Simulation summary

DFT-r2SCAN gives Fe₃Ni₄Rh in Pmma a volume of 11.5 Å³/atom.

DFT-r2SCAN gives LaCuP in P6₃/mmc a shear modulus of 67.6 GPa, a Young's modulus of 166 GPa, a Poisson ratio of 0.23, a density of 6.45 g/cm³, a hydrostatic bulk modulus of 102 GPa and a universal anisotropy index of 0.04.

DFT-r2SCAN gives MgRuSb in Pnma a colour CIELAB (L*) of 74, a colour CIELAB (a*) of -3, a colour CIELAB (b*) of -3 and a colour CIELAB (C*) of 4.

DFT-r2SCAN gives TaPdAu in Imm2 an interband ε2 (3 eV) of 14 and an interband ε2 (5 eV) of 13.